{"formula": "monoclinic HfO2", "sg": "P21/c", "case": "Sr on Hf's site next to Zr on Hf's site, charge -1, spin 1/2, about C1 symmetry, nucleus: Hf with 7 O at 2.04 to 2.21 Å, 3.09 Å from the atom with the most spin", "xc": "DD-PBE0 on HSE06 geometries", "Voronoi spin population of the atom [electrons]": -0.004}